| Formula | Case | Functional | ⟨d(B–N)⟩ over 3 N neighbors of the defect B [Å] |
|---|---|---|---|
| β-Si$_3$N$_4$ | Hf–B defect pair (Hf$_{\mathrm{Si}}$–B$_{\mathrm{Si}}$), charge state 0, C1 symmetry, close to Cs | HSE06 at r²SCAN's lattice | 1.571 |